Computed values

RuO(chd) adsorbed on Ru(0001), chd: 1,3-cyclohexadiene; rev-vdW-DF2; shortest bond between an Ru atom of the adsorbate and an Ru atom of the surface 2.35 Å; nearest surface Ru distance from adsorbate C 2.19 Å; nearest surface Ru distance from adsorbate H 2.00 Å; nearest surface Ru distance from adsorbate O 1.99 Å; longest carbon-carbon bond length in the adsorbate 1.53 Å; Ru–C bond distance in the adsorbate 2.08 Å